Calculated properties

orthorhombic Mg2CdTeSe2 (Cmc21, No. 36) / B3LYP, of the electrons alone, at long wavelengths / birefringence magnitude 0.026 / index of refraction 2.249
tetragonal Tl2SeBr4 (I4/mmm, No. 139) / HSEsol, of the electrons alone, at long wavelengths / birefringence magnitude 0.298 / index of refraction 2.154
tetragonal DyAgSe2 (I41md, No. 109) / r2SCANh, of the electrons alone, at long wavelengths / birefringence magnitude 0.136 / index of refraction 2.721
trigonal MgZn2P2 (P-3m1, No. 164) / r2SCAN, of the electrons alone, at long wavelengths / birefringence magnitude 0.035 / index of refraction 3.256
stannite CuZn2GaS4 / r2SCAN, of the electrons alone, at long wavelengths / birefringence magnitude 0.027 / index of refraction 2.509
tetragonal Sr4CaO5 (I4/m, No. 87) / r2SCAN0, of the electrons alone, at long wavelengths / birefringence magnitude 0.001 / index of refraction 1.797
orthorhombic Bi24V2O41 (P222, No. 16) / r2SCAN, of the electrons alone, at long wavelengths / birefringence magnitude 0.050 / index of refraction 2.367
ZnMoO4 (P2/c) / r2SCANh, of the electrons alone, at long wavelengths / birefringence magnitude 0.215 / index of refraction 2.248
orthorhombic CuCdGaS3 (C2221, No. 20) / HSE06, of the electrons alone, at long wavelengths / birefringence magnitude 0.010 / index of refraction 2.426
monoclinic CuPt2S4 (P2/m, No. 10) / r2SCAN, of the electrons alone, at long wavelengths / birefringence magnitude 1.153 / index of refraction 4.125
orthorhombic LaDyO3 (Pnma, No. 62) / r2SCAN, of the electrons alone, at long wavelengths / birefringence magnitude 0.061 / index of refraction 2.071
tetragonal Cd2Ge7O16 (P-4b2, No. 117) / HSE06, of the electrons alone, at long wavelengths / birefringence magnitude 0.014 / index of refraction 1.831
orthorhombic Sc2TiO5 (Cmcm, No. 63) / r2SCANh, of the electrons alone, at long wavelengths / birefringence magnitude 0.060 / index of refraction 2.047
3R-AgGaO2 / r2SCANh, of the electrons alone, at long wavelengths / birefringence magnitude 0.100 / index of refraction 2.278
trigonal Ba8Ti3Nb4O24 (P-3m1, No. 164) / r2SCANh, of the electrons alone, at long wavelengths / birefringence magnitude 0.098 / index of refraction 2.201
rhombohedral NaGaO2 (R-3m, No. 166) / r2SCANh, of the electrons alone, at long wavelengths / birefringence magnitude 0.163 / index of refraction 1.785
theta-Al2O3 (C2/m, No. 12) / r2SCAN, of the electrons alone, at long wavelengths / birefringence magnitude 0.010 / index of refraction 1.724; vs lab value: Al2O3 (sapphire, R-3c): size of the birefringence = 0.008 (single crystal, at 1053 nm), refractive index = 1.761 (single crystal, at 775 nm)
monoclinic BaZr5O11 (P21/c, No. 14) / r2SCANh, of the electrons alone, at long wavelengths / birefringence magnitude 0.045 / index of refraction 1.971
Sr2AlNbO6 (Fm-3m) / r2SCANh, of the electrons alone, at long wavelengths / birefringence magnitude 0.000 / index of refraction 2.014
orthorhombic SrZn2O3 (Pmn21, No. 31) / r2SCAN, of the electrons alone, at long wavelengths / birefringence magnitude 0.056 / index of refraction 1.989
triclinic Ba5W2N7 (P-1, No. 2) / r2SCAN, of the electrons alone, at long wavelengths / birefringence magnitude 0.129 / index of refraction 2.381
cubic Bi12HfO20 (I23, No. 197) / r2SCANh, of the electrons alone, at long wavelengths / birefringence magnitude 0.000 / index of refraction 2.318
tetragonal AgZn2InTe4 (I-42m, No. 121) / r2SCANh, of the electrons alone, at long wavelengths / birefringence magnitude 0.019 / index of refraction 2.825
monoclinic V5O12 (P21/c, No. 14) / HSE06, on the structure from r2SCAN+U, of the electrons alone, at long wavelengths / birefringence magnitude 0.133 / index of refraction 2.241
orthorhombic YAlO3 / r2SCAN0, of the electrons alone, at long wavelengths / birefringence magnitude 0.024 / index of refraction 1.886; vs lab value: size of the birefringence = 0.017 (single crystal, at 589 nm), refractive index = 1.97 (mean index)
trigonal Sc2MoO6 (P321, No. 150) / PBE0, of the electrons alone, at long wavelengths / birefringence magnitude 0.086 / index of refraction 2.186
tetragonal Zn2GeS4 (I-42m, No. 121) / r2SCAN, of the electrons alone, at long wavelengths / birefringence magnitude 0.045 / index of refraction 2.334
orthorhombic BaAu2SiSe4 (I222, No. 23) / r2SCAN, of the electrons alone, at long wavelengths / birefringence magnitude 0.296 / index of refraction 2.613
tetragonal BaTiO3 (P4mm) / HSE06, of the electrons alone, at long wavelengths / birefringence magnitude 0.114 / index of refraction 2.216; vs lab value: size of the birefringence = 0.064 (single crystal, at 600 nm), refractive index = 2.4 (average)
tetragonal TiSn2O6 (P42/mnm, No. 136) / HSE06, of the electrons alone, at long wavelengths / birefringence magnitude 0.129 / index of refraction 2.118
orthorhombic KZrSnF7 (Pmna, No. 53) / PBE0, of the electrons alone, at long wavelengths / birefringence magnitude 0.019 / index of refraction 1.572
rhombohedral Gd6WO12 (R-3, No. 148) / HSE06, on the structure from r2SCAN, of the electrons alone, at long wavelengths / birefringence magnitude 0.052 / index of refraction 2.034